Simulation summary

| crystal | symmetry | system | theory | mobility of electrons in the cell [cm²/(V s)] | mobility of holes in the cell [cm²/(V s)] |
|---|---|---|---|---|---|
| K3BiTe3 | P213, No. 198 | light: 520, lifetime: 1, gap: HSE06, bands: semilocal | AMSET (on r²SCAN's bands) | 2.9 | 2.9 |
| Bi2Mg8Te5 | C2, No. 5 | light: 520, lifetime: 1, gap: G0W0, bands: semilocal | AMSET (on r²SCAN's bands) | 336.0 | 8.5 |